{"formula": "orthorhombic Ta3N5", "case": "phosphorus substitutional on tantalum, Wyckoff position 8f, coordinated by 6 N at 2.09 Å on average", "xc": "r2SCAN meta-GGA", "remark": "this charge state isn't settled", "distance from the P atom to its nearest neighbour, N (charge +4) [Å]": 1.61, "displacement of the P atom from the lattice site (charge +4) [Å]": 0.73, "distance from the P atom to its nearest neighbour, N (charge +3) [Å]": 1.61, "displacement of the P atom from the lattice site (charge +3) [Å]": 0.61, "distance from the P atom to its nearest neighbour, N (charge 0) [Å]": 1.65, "displacement of the P atom from the lattice site (charge 0) [Å]": 0.28}
{"formula": "gas-phase dissociative electron attachment e⁻ + NiCl2(NHMe2) → NiCl(NHMe2) + Cl⁻", "xc": "ωB97M-V//ωB97X-D3(BJ)", "remark": "not checked against measurements", "thermochemical threshold energy at 0 K [eV]": -0.22}